| Formula | Symmetry | Case | Functional | Mean atomic volume [Å³/atom] |
|---|---|---|---|---|
| Be12Co | I4/mmm, No. 139 | -1% (001) biaxial strain | WC | 7.6 |
| W2AlN3 | Immm | - | DFT (PBE) | 9.6 |
| NbCrGe | P-62m, No. 189 | - | DFT (PBEsol) | 14.3 |
| Mg3Zn5O8 | Cm, No. 8 | -1% [100] uniaxial strain | DFT (PBEsol) | 11.8 |